Computed values

According to DFT-r2SCAN, a neutral In-on-Nb antisite (In_Nb) in NbMn4In (F-43m, no. 216) (24-site supercell, all Δμ = 0 relative to the elemental phases) has a formation energy of 0.27 eV.
At the SCC-DFTB (tight binding) level, the (10-11) facet of 4H hexagonal silver (4.2 Å thick film) shows a surface energy γ of 1.14 J m⁻². When Ag (Fm-3m) is measured, the mean surface energy is 1.14 J/m² (crystal-vapour).
At the DFT-PBEsol level, Fe6Co2PdNi3 (P2/m, no. 10) shows a unit cell dimension a of 5.021 Å, a lattice parameter b of 3.557 Å and a lattice parameter c of 7.896 Å.
At the PET-MAD-S 1.6 (machine-learned potential) level, Ta3NbW3 (Amm2, no. 38) shows a ΔEf of -0.05 eV per atom.
At the DFT (LDA) level, a neutral Sc vacancy defect (Vac_Sc) in La2YSc (Cm, no. 8) (cell size N_atoms = 36) shows a mean density of states in a window of roughly ±0.4 eV centred on EF of 1.420 states/eV per atom.
At the DFT-PBEsol level, Y4GeBiSe2 (P2/m, no. 10) shows a mean density of states in a window of roughly ±0.4 eV centred on EF of 0.286 states/eV per atom.
At the DFT-PBEsol level, the (010) surface of In3SbS6 (P21/m) (5.8 Å film) shows a surface energy γ of 0.64 J m⁻².
According to DFT-r2SCAN, P substituting for Bi (site 2 of 2) in La6As2SbBi3 (P-1) (1 in 9) has a substitution energy of -0.66 eV.
According to vdW-DF-C09, BaPd4SnP2 (P4/mmm, no. 123) has a mean density of states in a window of roughly ±0.4 eV centred on EF of 0.567 states/eV per atom.
At the DFT-r2SCAN level, Zr3NbCo8 (Cm) shows a unit cell dimension a of 8.326 Å, a lattice parameter b of 4.807 Å and a lattice parameter c of 8.333 Å.
At the DFT-HSE06 level, a Zn-for-Ag substitution (Zn_Ag) (site 1 of 2) in Ba2Ag (P31m, no. 157) (substitution level 1/9) shows a substitution energy of 0.21 eV.
According to DFT-HSE06, a neutral In vacancy defect (Vac_In) (site 2 of 2) in KYIn2I6 (R3, no. 146) (cell size N_atoms = 30) has a calculated max. energy gap near EF of 2.244 eV, a calculated E_gap (HOMO-LUMO) of 0.656 eV, a total spin magnetic moment of the cell of 1 Bohr magnetons and a maximum local spin moment of 0.360 Bohr magnetons.
At the r²SCAN+SOC level, the (110) facet of Zr3AlN (Cmcm, no. 63) (12.8 Å thick film) shows a work function Φ of 3.29 eV.
According to vdW-DF-cx, the (110) facet of Ta5Fe (P4/mmm, no. 123) (9.0 Å thick film) has a mean density of states in a window of roughly ±0.2 eV centred on EF of 1.079 states/eV per atom, a DOS spin polarization near EF of 2.80 % and a maximum local spin moment of 0.850 Bohr magnetons.
According to DFT-PBEsol, TaIrRhZn (I-4m2, no. 119) has a mean density of states in a window of roughly ±0.4 eV centred on EF of 0.307 states/eV per atom, an arithmetic mean of the Voigt and Reuss shear moduli of 99.01 GPa, a Young's modulus (Voigt–Reuss–Hill average) of 263.5 GPa, a second-order elastic constant C11 of 331.7 GPa, a second-order elastic constant C12 of 204.0 GPa and a second-order elastic constant C13 of 228.3 GPa.
At the MACE-MPA-0 (machine-learned potential) level, Ti2Ru3Ga (P-3m1, no. 164) shows a second-order elastic constant C44 of 134.2 GPa, a νH of 0.277, a vL (polycrystal) of 6.572 km s⁻¹, a S-wave velocity of the polycrystalline material of 3.651 km s⁻¹ and a Debye temperature ΘD from the average sound velocity of 499.0 K.
According to r²SCAN+D3(BJ)+SOC, an As-for-Bi substitution (As_Bi) in Li2Ba2SbBi (P-6m2, no. 187) (substitution level 1/4) has a substitution energy of -0.39 eV.
According to DFT-r2SCAN, Mg2HfPt3 (P-3m1, no. 164) has a unit cell dimension a of 4.559 Å and a lattice parameter c of 11.09 Å.
According to DFT-r2SCAN, MgYCo2Cu2 (Imm2, no. 44) has a V/N of 14.8 Å3/atom.
At the DFT-r2SCAN level, a (010)-oriented slab of Mg2ZnSi (around 8 Å in thickness, indices relative to the ordered structure's axes, outermost Mg exchanged for Al) shows a mean density of states in a window of roughly ±0.2 eV centred on EF of 0.374 states/eV per atom.
According to DFT-HSE06, a neutral K vacancy (site 1 of 2) in K2YBiS4 (P2/m) (32-atom cell, from the pure elements) (remark: doubtful: it includes the strain energy of another functional's geometry) has a formation energy of 3.49 eV.
According to r²SCAN+D3(BJ)-ATM, a Sc-for-Sn substitution (Sc_Sn) in CaSnO3 (calcium stannate) (R-3, no. 148) (substitution level 1/8) has a total spin magnetic moment of the cell of 1 Bohr magnetons and a maximum local spin moment of 0.154 Bohr magnetons.
At the r²SCAN+D3(BJ) level, Ir substituting for Nb (site 1 of 2) in BiNbO4 (P-1) (1 in 4) shows a total spin magnetic moment of the cell of 2 Bohr magnetons and a maximum local spin moment of 0.799 Bohr magnetons.
According to DFT-HSE06, the (11-20) facet of HgGa4As4S (R3m, no. 160) (4.0 Å thick film) (remark: doubtful: the cells may differ in a second way, such as a distortion that only some of them made, so their differences needn't come from the stated change) has an IP of 5.84 eV.